Simulation summary

carbon interstitial in the subsurface region of Ti(0001), 1.9 carbon atoms per nm², in the most stable of the sites lying 2.15 to 4.3 Å under the surface
functional: rev-vdW-DF2
remark: magnetic, but relaxed without spin
height h of C above the top atoms of the bare surface: -3.32 Å
d_min(C–Ti): 2.09 Å
Bader charge of the carbon atom: -2.00 e